Computed values

Compound & Symmetry & Method & Total magnetic moment per atom [μB/atom] \\
\hline
Ca2SbI & Pnma & r2SCAN meta-GGA & 0.00 \\